Simulation summary

Compound  Space group  System  Functional  Remark  Result
Ti2CO  -  (110)-cut slab, about 8 Å thick  HISS  doubtful: this k-mesh is coarse for a metal  work function 3.1 eV
monoclinic InAl2B2As5  Cm  -  HSE06  -  volume 20 Å³/atom
Sn3O4  P21/c  Hf substituting for Sn (6-fold site), 1 in 12  MS0  doubtful: it includes the strain energy of another functional's geometry  substitution energy -5.5 eV
orthorhombic MgLa2  Cmcm  (100) surface, 5.7 Å film  GGA-PBEsol  -  surface energy 0.9 J/m2
Ti2MoAl8Ni  P3m1  -  EAM (force field)  -  bulk modulus 73 GPa
tetragonal SrCo2Ga2  I4/mmm  -  r²SCAN  -  density of states within about 0.2 eV of the Fermi level 0.348 states/eV per atom
monoclinic Al6AsSb5  C2  (100) surface, 12.9 Å film  HSE06  -  ionization potential 5.3 eV
trigonal NaIrS2  P-3m1  (10-10) surface, 6.3 Å film  HSE06  -  theoretical smallest direct gap 1.108 eV
L12 TiIr3  Pm-3m  Rh substituting for Ti, 1 in 8  r²SCAN  -  substitution energy 3.4 eV
hexagonal MnAu3  P63/mmc  -  optPBE-vdW  not the ground state  density of states within about 0.2 eV of the Fermi level 0.499 states/eV per atom; spin polarisation near the Fermi level -36.41 %; largest spin moment on one atom 3.971 μB
rhombohedral PtPd2Au  R-3m  (11-20) surface, 11.1 Å film  HSE12s  -  density of states within about 0.2 eV of the Fermi level 0.655 states/eV per atom
trigonal Nb3WCN3  P3m1  B at the N position (site 1 of 3), 1 in 12  LDA  doubtful: it includes the strain energy of another functional's geometry  substitution energy 3.7 eV